Computed values

Within AM05, tetragonal Al$_{2}$Co$_{3}$Fe$_{3}$V$_{4}$ (#139) (remark: doubtful: it includes the strain energy of another functional's geometry) is found to have an energy of mixing from V2Fe3Al and V2Co3Al in the P4/mmm structure of 2.582 meV/atom.
Within DFT-PBEsol, tetragonal Al$_{2}$CoFe$_{5}$V$_{4}$ (#139) is found to have an energy of mixing from V2Fe3Al and V2Co3Al in the P4/mmm structure of 1.492 meV/atom, a Poisson's ratio (Hill average) of 0.285, a longitudinal speed of sound in a polycrystal of 7.271 km/s, a transverse speed of sound in a polycrystal of 3.986 km/s and an elastic Debye temperature of 588.2 K.